Crystal; Space group; System; Theory; Remark; Result
tetragonal Co3 Fe1 Ni3 Pt1; P4mm; Cu atom occupying a Co lattice site (next to 4 Co, 4 Fe and 4 Ni), doped with 16.7% copper and biaxially strained by -1.5% in the (001) plane; WC; -; "N(E) within ~0.4 eV of EF 1.108 states/eV per atom; spin polarization near the Fermi level -49.87 %; net magnetic moment of the simulation cell (spin only) 17.93 μB; maximum site-projected spin moment 2.699 μB"
rhombohedral La3 Pd2; R-3; -; PBEsol; -; N(E) within ~0.4 eV of EF 1.044 states/eV per atom
orthorhombic Al3 Ni1 Pt1 Ti1; Amm2; Mg atom occupying a Ti lattice site, dopant: Mg, 25%; PBE; -; N(E) within ~0.4 eV of EF 0.518 states/eV per atom
tetragonal La1 Ru1 Si1; P4/nmm; -; r2SCAN; -; N(E) within ~0.4 eV of EF 0.642 states/eV per atom
trigonal Al2 Ru3 Sc1; P-3m1; -; LAK; -; N(E) within ~0.4 eV of EF 0.771 states/eV per atom
B2 cobalt aluminide; -; -; PBE+U; -; N(E) within ~0.4 eV of EF 0.361 states/eV per atom
TiSnS3Te; P3m1; neutral Ti vacancy, 24-atom cell; optB88-vdW; -; N(E) within ~0.4 eV of EF 0.192 states/eV per atom
tetragonal Lu1 Ru2 Si2; I4/mmm; neutral Ru-on-Lu antisite, 25-atom supercell; r2SCAN; -; N(E) within ~0.4 eV of EF 0.478 states/eV per atom
hexagonal B2 Ru3 Y1; P6/mmm; neutral Y-site vacancy, 36-atom supercell; r2SCAN; -; N(E) within ~0.4 eV of EF 0.786 states/eV per atom
cubic As1 Nb3; Pm-3n; -; TPSS; -; N(E) within ~0.4 eV of EF 0.695 states/eV per atom
TiTa2NbAl12; Pmmm; Sc substituting for Ta, 1 in 4; r2SCAN; -; N(E) within ~0.4 eV of EF 0.277 states/eV per atom
tetragonal Ag6 In1 Sn1; P4/mmm; Pb atom occupying an In lattice site, substituted fraction x = 1/4; MS2; doubtful: the k-mesh, or the interpolation on it, may be too coarse; N(E) within ~0.4 eV of EF 0.255 states/eV per atom
monoclinic Al4 Mg3; C2/m; Zn atom occupying an Al lattice site (next to 6 Al and 6 Mg), dopant: Zn, 5%; PBEsol; doubtful: the cells may differ in a second way, such as a distortion that only some of them made, so their differences needn't come from the stated change; N(E) within ~0.4 eV of EF 0.410 states/eV per atom
trigonal C1 Ge7; P3m1; neutral C self-interstitial, 32-atom supercell; LDA; -; N(E) within ~0.4 eV of EF 0.159 states/eV per atom
orthorhombic N4 Nb1 Zr3; Cmmm; C atom occupying a N lattice site (next to 1 Nb and 5 Zr), substituted fraction x = 1/16; PBEsol; -; N(E) within ~0.4 eV of EF 0.349 states/eV per atom
tetragonal C2 F1 V3; P-4m2; -; LDA; -; "N(E) within ~0.4 eV of EF 0.989 states/eV per atom; spin polarization near the Fermi level 7.14 %; maximum site-projected spin moment 0.466 μB"